Calculated properties

indium cluster containing 5 atoms, supported on ruthenium(0001), energetically best arrangement flat on the substrate; r²SCAN+rVV10; shortest In-In distance within the cluster: 2.98 Å; shortest distance to a surface Ru atom: 2.71 Å; net Bader charge on the cluster: 1.24 e; net Hirshfeld spin moment on the cluster: 0.0 μB; adhesion energy against the free cluster frozen in this shape (positive if bound): 11.93 eV
In_5 supported on Si(100)(2×1)-H, two H per dimer (one on each dimer atom), most stable structure that is 3D or stands on the surface; r²SCAN+rVV10; shortest In-In distance within the cluster: 2.89 Å; shortest distance to a surface H atom: 2.58 Å; net Bader charge on the cluster: 0.39 e; net Hirshfeld spin moment on the cluster: 0.8 μB; adhesion energy against the free cluster frozen in this shape (positive if bound): 1.21 eV